the 180° domain wall on (11-20) in wurtzite GaN, the armchair inversion boundary, at -4% biaxial strain across the polar axis; r²SCAN (remark: not checked against measurements); domain-wall energy: 472 mJ/m²; energy barrier for domain-wall motion by one step, per unit area: 439.3 mJ/m²; change in polarization across the domain wall: 302.3 μC cm⁻²
the 180° domain wall on (010) in polar orthorhombic (Pca21) HfO2, with the tetragonal pattern kept and the polar layers in register, strained across the polar axis by 0% along a and -1.5% along b; LDA on r²SCAN+rVV10 geometries (remark: not checked against measurements); domain-wall energy: 486.9 mJ/m²; barrier for the whole wall to move one step, with oxygen staying in its cation tetrahedron: 61.7 mJ/m²